First-principles data

At the HSE06 ΔSCF on r²SCAN+rVV10 geometries level, a Cl atom (in Cl3Zr; bonded to Zr) of the adsorbed product of the step O-H* + ZrCl4 → O-ZrCl3* + HCl on hydroxylated hexagonal La2O3(0001), with 10.0 OH per nm² (coverage 0.83 per nm²) (remark: its lab check passed, but had no case like this; one of several forms of this termination; the surface is metastable, as it has a lower form; the product may have lower forms; a little less sure, as it converged slowly) shows an E_B(Cl 2p3/2) (adsorbate-free surface E_vac = 0, calibrated to one experimental line) of 201.93 eV.
According to harmonic transition-state theory on optB88-vdW//rev-vdW-DF2, the reaction SiH4* → SiH3* + H* on Si-terminated tetragonal WSi2(112) precovered with 18.5 W per nm² (1.24 nm² cell) (remark: the same calculation in rev-vdW-DF2 missed its lab check on clean surfaces' barriers; an adsorbed state may be short-lived; the surface itself rearranges; the layer rearranges into a higher form than its reference, and a lower one may exist; the layer is metastable; only an estimate, as no saddle converged) has a log10 of the reverse rate coefficient in s⁻¹ per surface site at 300 °C, for unit coverages of the reacting species of 0.7.